DFT results

Formula  System  Theory  Zero-point energy [eV]
gaseous SeMe(NEt2)⁻  doublet, in loosely held pieces, anion of: (diethylamido)(methyl)selenium  ωB97X-D3(BJ)  4.687
gaseous W(CO)5(SMe2)⁺  doublet, cation of: pentacarbonyl(dimethyl sulfide)tungsten  ωB97X-D3(BJ)  3.246